Simulation summary

Crystal, Case, Theory, Remark, "Interfacial Ti–O contact density (Ti in the film, O in the electrode) [per nm²]", Minimum Ti(film)–O(electrode) interatomic distance d_min [Å], Average length of interfacial contacts between Ti atoms of the film and O atoms of the electrode [Å], "Interfacial O–Sr contact density (O in the film, Sr in the electrode) [per nm²]", Minimum O(film)–Sr(electrode) interatomic distance d_min [Å], Average length of interfacial contacts between O atoms of the film and Sr atoms of the electrode [Å]
shorted capacitor of tetragonal (P4mm) BaTiO3 (001) on SrO-ended SrRuO3(001) and under Pd(001), "17 cation planes thick, ending in TiO2, cubic perovskite SrRuO3 and fcc Pd strained to fit the film, abrupt single-domain model, polarized away from the top interface, reached by spontaneous reversal from the opposite polarity, at the interface that the polarization points toward", r2SCAN+rVV10, not checked against measurements, 6.4, 1.82, 1.82, 25.4, 2.83, 2.83